[PBEsol+D3(BJ)] sodium calcium indium fluoride NaCaInF6 (P3, no. 143): calculated energy gap = 4.4 eV
[HSE06] Mg-Sc-Zr compound Mg2Sc2Zr (I4/mmm, no. 139): calculated energy gap = 0.0 eV
[r2SCAN+rVV10] Ta-Co-Ga compound TaCo4Ga3 (I4/mmm, no. 139): calculated energy gap = 0.0 eV
[PBEsol] L21 TiNi2Ga(110) surface, thickness t = 6.2 Å: calculated energy gap = 0.0 eV
[SOGGA] nickel palladium germanide Ni2Pd4Ge3 (Amm2, no. 38): calculated energy gap = 0.0 eV
[HISS] vanadium nitride V4N3 (I4/mmm, no. 139): calculated energy gap = 0.0 eV
[HISS] trititanium aluminide (Ti3Al) (P63/mmc, no. 194): calculated energy gap = 0.0 eV; vs observed: band gap = 0 eV (metallic, no gap)
[mBEEF] D019 MoIr3(0001) surface, thickness t = 6.6 Å: calculated energy gap = 0.0 eV